Simulation summary

## BaZn3Sn4O12 in Im-3, cubic, for T = 300 K
r²SCAN results
median free path (heat carriers): 27 nm
median speed (heat carriers): 2.9 km/s
median lifetime (heat carriers): 7.9 ps

## zircon-type LuPO4 in I41/amd, at 600 K
r²SCAN results
median free path (heat carriers): 35 nm
median speed (heat carriers): 3.3 km/s
median lifetime (heat carriers): 11 ps

## MnGa2Se4 in I-42m, tetragonal, for T = 300 K
r²SCAN results
median free path (heat carriers): 87 nm
median speed (heat carriers): 2.0 km/s
median lifetime (heat carriers): 39 ps

## Zn2Fe3CrO8 in R-3m, rhombohedral, for T = 600 K
r²SCAN+U results
median free path (heat carriers): 80 nm
median speed (heat carriers): 3.6 km/s
median lifetime (heat carriers): 16 ps

## Ca2Ti3O8 in C2/m, monoclinic, for T = 300 K
r²SCAN results
median free path (heat carriers): 21 nm
median speed (heat carriers): 3.9 km/s
median lifetime (heat carriers): 5.3 ps

## Cu3VSeS3 in R3m, rhombohedral, for T = 300 K
r²SCAN results
median free path (heat carriers): 120 nm
median speed (heat carriers): 2.2 km/s
median lifetime (heat carriers): 48 ps

## Fe2Pt2O7 in Fd-3m, cubic, for T = 300 K
r²SCAN+U results
median free path (heat carriers): 66 nm
median speed (heat carriers): 3.7 km/s
median lifetime (heat carriers): 19 ps

## Cr2SnTeO8 in Cmmm, at 600 K
r²SCAN+U results
median free path (heat carriers): 40 nm
median speed (heat carriers): 4.0 km/s
median lifetime (heat carriers): 8.3 ps

## Ba3AlSb3 in Cmce, orthorhombic, for T = 600 K
r²SCAN+rVV10 results
median free path (heat carriers): 12 nm
median speed (heat carriers): 1.6 km/s
median lifetime (heat carriers): 6.5 ps

## Zn2ScSbO6 in R3, rhombohedral, for T = 600 K
r²SCAN results
median free path (heat carriers): 17 nm
median speed (heat carriers): 3.3 km/s
median lifetime (heat carriers): 3.8 ps

## Mg2SeS in I-42d, at 600 K
r²SCAN results
median free path (heat carriers): 47 nm
median speed (heat carriers): 2.8 km/s
median lifetime (heat carriers): 15 ps

## LaRhIrO6 in P-31c, trigonal, for T = 300 K
r²SCAN results
median free path (heat carriers): 19 nm
median speed (heat carriers): 2.2 km/s
median lifetime (heat carriers): 8.9 ps